When PbBi2Te2Se2 (P2/m) (ε_[100] = +1.5%, uniaxial) is calculated with r²SCAN+rVV10, the hole conductivity effective mass (directional harmonic mean) is 0.219 m_e, the energy difference ΔE with respect to the unstrained lattice is 1.109 meV atom⁻¹ and the axial stress under uniaxial loading (tensile positive) is 0.767 GPa. When CaCdOS (P6_3mc) is calculated with r²SCAN, the hole conductivity effective mass (directional harmonic mean) is 0.570 m_e. We ran SCAN on BaHfV2O8 (P-3m1) (remark: doubtful) and found that its hole conductivity effective mass (directional harmonic mean) is 2.154 m_e. We ran rev-vdW-DF2 on lead metasilicate (PbSiO3) (Pmmn) (remark: doubtful) and found that its hole conductivity effective mass (directional harmonic mean) is 1.698 m_e. When RbKLiAs (P2_1/m) is calculated with HSE06 (remark: doubtful), the hole conductivity effective mass (directional harmonic mean) is 3.217 m_e. We ran r²SCAN on Pb2Sb2Te3S2 (Cm) and found that its hole conductivity effective mass (directional harmonic mean) is 0.176 m_e. When Ag3GeF7 (R3m) (ε_[11-20] = -1.5%, uniaxial) is calculated with GGA-PBEsol (remark: doubtful), the hole conductivity effective mass (directional harmonic mean) is 4.565 m_e. When SrYF5 (P4/mmm) (at the lattice parameters of SrLaF5) is calculated with r²SCAN (remark: doubtful), the hole conductivity effective mass (directional harmonic mean) is 3.651 m_e. When Na2SrCdSb2 (P-4m2) is calculated with AK13 (remark: doubtful), the hole conductivity effective mass (directional harmonic mean) is 0.580 m_e. When CsRbTeSe (P3m1) is calculated with MS1, the hole conductivity effective mass (directional harmonic mean) is 2.130 m_e. When Ag4SiGeS6 (Cm) (pressurized to 2 GPa) is calculated with MS1, the hole conductivity effective mass (directional harmonic mean) is 0.984 m_e. When MgBeZn2Se4 (I-42m) is calculated with GGA-PBEsol, the hole conductivity effective mass (directional harmonic mean) is 0.326 m_e, the modulus of rigidity (Hill average) is 27.85 GPa, the VRH-averaged elastic modulus E is 72.85 GPa, the elastic tensor component C11 is 91.02 GPa and the elastic tensor component C12 is 51.63 GPa. We ran GGA-PBEsol on MgMnMo2O8 (P2) (+1% (010) biaxial strain, out-of-plane dimension fixed) and found that its hole conductivity effective mass (directional harmonic mean) is 1.079 m_e, its maximum atom-resolved spin moment is 4.162 Bohr magnetons, its energy difference ΔE with respect to the unstrained lattice is 1.890 meV atom⁻¹ and its direction-averaged in-plane stress σip (positive for tension) is 3.233 GPa. When BaAl2Ga2O7 (P6_3/m) is calculated with r²SCAN, the hole conductivity effective mass (directional harmonic mean) is 2.276 m_e. When C14H6Br2O2 (P-1) (pressurized to 6 GPa) is calculated with rVV10 (remark: doubtful), the hole conductivity effective mass (directional harmonic mean) is 3.528 m_e. When C10H8I2N2Pt (C2/c) (pressurized to 4 GPa) is calculated with TM (remark: doubtful), the hole conductivity effective mass (directional harmonic mean) is 2.258 m_e. We ran GGA-PBEsol on Ba3CdO4 (Cmmm) (remark: doubtful) and found that its hole conductivity effective mass (directional harmonic mean) is 0.851 m_e. We ran rev-vdW-DF2 on W3MoSe4Te4 (Cm) (+2% uniaxial strain along [100], other dimensions held) (remark: doubtful) and found that its hole conductivity effective mass (directional harmonic mean) is 0.592 m_e. We ran r²SCAN on Ga4Al3InAs6P2 (Cm) and found that its hole conductivity effective mass (directional harmonic mean) is 0.218 m_e. We ran SCAN on Mg2ZrPbO6 (R3) (+1% biaxial strain parallel to (0001)) (remark: doubtful) and found that its hole conductivity effective mass (directional harmonic mean) is 2.184 m_e. We ran r²SCAN-L on carbon oxysulfide (COS) (R3m) (pressurized to 3 GPa) and found that its hole conductivity effective mass (directional harmonic mean) is 3.137 m_e. We ran r²SCAN+D3(BJ) on tellurite (tellurium dioxide) (-4.5% biaxial strain parallel to (001)) and found that its hole conductivity effective mass (directional harmonic mean) is 0.786 m_e and its direction-averaged in-plane stress σip (positive for tension) is -4.452 GPa. We ran GGA-PBEsol on CuZn2AlTe4 (Ama2) and found that its hole conductivity effective mass (directional harmonic mean) is 0.207 m_e and its E − E(I-42m ordering) is 12.03 meV atom⁻¹. When Cu3AgAl4O8 (R-3m) is calculated with BLYP+D3(BJ), the hole conductivity effective mass (directional harmonic mean) is 1.123 m_e.